rev-vdW-DF2 predicts that the band of the symmetric C-H stretch of CH3 bonded to Si (3 modes per cell) at the reacting site after the step SiMe3(NMe2) → SiMe3* + NMe2* on clean germanium (100) surface with p(2×2) dimer buckling (1.3 nm² cell) (remark: the product may have lower forms) has a harmonic vibrational frequency (intensity-weighted average) of 2916 cm⁻¹.
DFT-PBEsol predicts that the band of the skeletal bend at CH bonded to two C, Ir and Pt (the higher in wavenumber of 2 such; one mode per cell) at the reacting site after the step Pt(MeCp)Me3 → C9H15Pt* + H* (Pt(MeCp)Me3 dissociates at a C-H bond of the ring's methyl) on bare Ir(111) surface (1.0 nm² cell) (remark: not checked against measurements; the product may have lower forms) has an IR band intensity per simulation cell (electric field along the surface normal) of 1.3 km/mol.
optB86b-vdW gives a bilayer of GaSe-type Ga2SSe (Se-Ga-Ga-S from the bottom) on PtSe2 in AbC AbbA stacking (sites lettered from the bottom, anions in capitals, strained to a common lattice) (remark: not checked against measurements) a potential step (top vacuum minus bottom vacuum) of -50.3 mV, a rigid-layer shear mode frequency of 15.7 cm⁻¹ and a layer-breathing phonon frequency with the layers treated as rigid of 23.8 cm⁻¹.
PBEsol at r²SCAN's lattice predicts that silicon replacing aluminum (Si_Al) in AlN (charge -1, Cs symmetry, atom: the defect's Si, with 3 N and 2 Al as neighbours) has an Einstein frequency along the stiffest axis (all other atoms fixed) of 511 cm⁻¹.
DD-PBE0 on HSE06 geometries gives interstitial ruthenium (Ru_i) in sapphire (Al2O3) (charge +3, spin 1/2, about C1 symmetry, nucleus: O with 3 Al at 1.86 to 2.11 Å and 1 Ru at 1.93 Å, 1.93 Å from the atom with the most spin) an isotropic part of the ¹⁷O hyperfine tensor of -5.09 MHz, an anisotropic part b of the ¹⁷O hyperfine interaction (A∥ = a_iso + 2b) of -10.3 MHz, an e²qQ/h for ¹⁷O of -3.40 MHz and a spin density integrated over the atom's Voronoi cell of 0.054 electrons.
r²SCAN ΔSCF on r²SCAN+rVV10 geometries predicts that a surface Zr atom (bonded to 6 O, and to Cl of the adsorbate; 1.7 Å below the adsorbate-free surface's top heavy atom) beside reacted HfCp2Cl2 (split into C10H10ClHf (on O) and Cl (on Zr)) on OH-terminated m-ZrO2(-111) (4.5 bridging OH nm⁻²) (coverage 0.75 per nm²) (remark: its lab check passed, but had no case like this; its calibration, in a metal, may not carry over; other products may be lower; less sure for a transition metal in a compound) has an E_B(Zr 3d5/2) (adsorbate-free surface E_vac = 0, calibrated to one experimental line) of 186.21 eV.
ωB97M-V/SMD//B3LYP-D4 with no outer waters gives the aqueous conversion of [Au(C3H2O4)(OH)(H2O)] (square planar, singlet, ligand bound by 2 carboxyl O) to [Au(C3H3O4)(OH)2] (square planar, singlet, ligand bound by 2 carboxyl O, protonated at carboxyl O) (balanced by liquid water; ligand, in any protonation state: malonate) (remark: not checked against measurements) a standard ΔG at 25 °C of 13.8 kJ mol⁻¹.
PBEsol ΔSCF on r²SCAN geometries gives Li on Ga's site next to S on N's site in wurtzite GaN (P63mc) (charge -1, atom: Ga with 3 N at 1.92 to 1.93 Å and 1 S at 2.22 Å, 2.2 Å from the defect) (remark: such values missed their lab check, which had only other elements) a Ga 2p core-level shift relative to the perfect crystal of -0.08 eV.
ωB97M-V//ωB97X-D3(BJ) gives the gas-phase dissociation As(NH2)(OtBu)2⁻ → As(NH2)(OtBu) + OtBu⁻ (remark: not checked against measurements; the ion is at best metastable) a ΔE_diss(0 K) of 1.34 eV.
ωB97M-V//ωB97X-D3(BJ) predicts that the reactant complex of the gas-phase protolysis MoCp2Cl2 + HI → MoCpCl2I + CpH (singlet) (remark: not checked against measurements) has an enthalpy relative to the separated reactants at 298 K of -32.9 kJ mol⁻¹.
DFT-r2SCAN gives TiSi2 (Cmcm) (C49 structure, axes a < c < b, in shear on (010) along [001], other stresses relaxed) (remark: this method missed its lab check) an ideal shear strength (ISS) taken as the first peak in true stress of 16.4 GPa and a ratio of ideal shear strength to shear modulus of 0.127.
DFT-r2SCAN gives Zn substituting for Al at the Σ3 (111)[1-10] symmetric tilt grain boundary in NiAl with the CsCl structure (most stable site, one solute atom per 0.57 nm²) a distance from the Zn solute to the nearest Ni atom of 2.37 angstrom, a distance from the Zn solute to the nearest Al atom of 2.80 angstrom, a QTAIM charge of the Zn solute of 0.13 e and a volume of the Voronoi polyhedron around the Zn solute of 11.8 Å^3.